First-principles data

- aqueous [Ga(CHO2)(H2O)5]²⁺, octahedral, singlet, ligand bound by 1 carboxyl O; ligand, in any protonation state: formate: B3LYP-D4/C-PCM with no outer waters Ga–O(carboxyl) bond length 1.939 Å, shortest Ga–Ow bond distance 1.987 Å, longest Ga–O(aqua) distance 2.028 Å